Simulation summary

Crystal  Case  Functional  Remark  Result
thermal ALD of TiSi2 on Si-terminated C49-TiSi2(021) (axes a < c < b) from TiCpCl3, then SiH2I2  doses: 10 Pa for 2 s then 100 Pa for 10 s, with 5 s purges  a mean-field microkinetic model on rev-vdW-DF2 (worse than guessing on published processes)  this model missed its lab check; the model has no sink for the precursor's carbon, so any that stays limits growth; some by-products' volatility is assumed; no growth of TiSi2, with solid C favoured; that may be false, as this functional puts deposition too far uphill  net Si deposition per ALD cycle at 200 °C 0.00 atoms/nm²; net Ti deposition per ALD cycle at 200 °C 0.00 atoms/nm²; net Si deposition per ALD cycle at 300 °C 0.00 atoms/nm²; net Ti deposition per ALD cycle at 300 °C 0.00 atoms/nm²; net Si deposition per ALD cycle at 400 °C 0.00 atoms/nm²; net Ti deposition per ALD cycle at 400 °C 0.00 atoms/nm²
thermal ALD of Ti5Si3 on Si/Ti-terminated Ti5Si3(0001) from Ti(N(CH3)2)2Cl2, then Si2Cl6, then H2  doses: 10 Pa for 2 s then 100 Pa for 10 s then 100 Pa for 10 s, with 5 s purges  a mean-field microkinetic model on rev-vdW-DF2 (worse than guessing on published processes)  this model missed its lab check; growth from the precursor alone may be false; the model has no sink for the precursor's carbon, so any that stays limits growth; some by-products' volatility is assumed; etching, with solid C favoured; that may be false, as this functional puts deposition too far uphill; the amount may depend on the film's assumed reach; the precursor alone deposits more if its residues can form a compound  net Si deposition per ALD cycle at 400 °C -5.6 atoms/nm²; net Ti deposition per ALD cycle at 400 °C -9.4 atoms/nm²